First-principles data

CaCu6Sn2 (P4/mmm) was studied in r²SCAN, where its imaginary part of the dielectric constant due to interband transitions at 0.5 eV equals 50, its imaginary part of the dielectric constant due to interband transitions at 0.75 eV equals 48, its imaginary part of the dielectric constant due to interband transitions at 1 eV equals 31, its imaginary part of the dielectric constant due to interband transitions at 1.25 eV equals 23, its imaginary part of the dielectric constant due to interband transitions at 1.5 eV equals 17 and its imaginary part of the dielectric constant due to interband transitions at 2 eV equals 15.